potassium lanthanum titanium oxide (KLaTi2O6) (space group I-42m, No. 121) by PBE -> minimum optical phonon frequency ω_min at the Γ point (imaginary modes negative) -120.4 cm^-1